DFT results

We ran DFT (PBEsol) on BaSrAl₄O₈ (P3̄1m, no. 162) and found that its n_∞ (orientational average) is 1.776 and its linear birefringence (e-ray index minus o-ray index) is -0.029.
We ran HSE06 hybrid DFT on Pt₅InSi (P4/mmm, no. 123) (remark: doubtful: it includes the strain energy of another functional's geometry) and found that its formation energy per atom is -0.71 eV/atom.
We ran SevenNet-0 (machine-learned potential) on CrRh4 (I4/m) and found that its C44 is 84.83 GPa, its Voigt-Reuss-Hill Poisson ratio ν_VRH is 0.421, its longitudinal acoustic velocity (polycrystalline average) is 5.006 km s⁻¹, its S-wave velocity of the polycrystalline material is 1.845 km s⁻¹ and its elastic Debye temperature θ_D is 259.7 K.
When CuZr₂ (C2/m, no. 12) (pressurized to 5 GPa) is calculated with r2SCAN meta-GGA, the maximum first-shell bond length around zirconium is 3.269 Å and the volumetric strain is -4.195 %.
We ran PBEsol+D3 on SrMg₂AsP (P3m1, no. 156) (m/n superlattice, m = 3, n = 3) and found that its V/N is 23.4 Å3/atom.
When In₂Al₃P₂Sb₃ (R3m, no. 160) (pressurized to 2 GPa) is calculated with HSE06 hybrid DFT, the computed bandgap energy is 0.54 eV.
When Ga2AlBP4 (R3m) (-2.25% biaxial strain in the (11-20) plane, other dimensions held) is calculated with DFT (PBEsol) (remark: doubtful), the static ε_r is 11.5.
We ran HSE06 hybrid DFT on TiMoGe (Pmm2, no. 25) (in the TiNbGe lattice) and found that its computed bandgap energy is 0.00 eV.